First-principles data

At the transition-state theory on HSE06-D3(BJ)//r²SCAN+rVV10 level, the reaction [C4H7O2]* + MoCl5 → Cl* + [C4H7O2]MoCl4 at a full inhibitor layer of butanoic acid (bound by nPrCOOH + OH* → C4H7O2* + H2O; 3.4 per nm²), less one molecule per cell, on non-crystalline SiO₂ with 4.1 surface OH groups per square nanometer (1.45 nm² supercell, gas pressure 10 Pa) (remark: not checked against measurements; one patch of a glass that a learned potential made; the slab has a lower form; with estimated vibrations) shows a log10[k(400 °C)/s⁻¹] for the adsorbed precursor state reacting of -2.1.
According to r²SCAN with half a core hole, an O atom (neighbours Ga at 1.84 Å (which has 5 O), Zn at 1.96 Å (4 O), In at 2.09 Å (6 O)) in amorphous In-Ga-Zn-O (In:Ga:Zn = 1:1:2) (quenched structure 1, no defects, broadening of 1 eV, energy axis shifted so the ZnO peak matches experiment) (remark: not checked against measurements; a learned potential made the glass) has a maximum cross-section σ_max of the 1st of 2 O K-edge absorption peaks of 1.18 Mb and a peak absorption cross section at the oxygen K edge (2nd peak out of 2) of 1.13 Mb.
According to HISS, H_i defect in amorphous In-Ga-Zn oxide, cation ratio In:Ga:Zn = 4:1:1 (realization no. 6 of the 174-atom cell, electron chemical potential at the CBM, atomic reference ½H₂) (remark: a learned potential made the glass; not checked against measurements; includes a lasting rearrangement of the glass) has a minimum E_form over sites (q = -1, hydroxyl next to 2 trapped electrons) of -1.01 eV.
At the r²SCAN level, the point defect Ir_{Hf} in monoclinic hafnium oxide (total magnetic moment 0 μB for q = -1 and 1 μB for q = -2) (remark: one charge is never the lowest (negative U)) shows a mass-weighted displacement ΔQ between charge states -1 and -2 of 15.57 amu^½ Å and a max. atomic displacement, -1/-2 of 1.04 Å.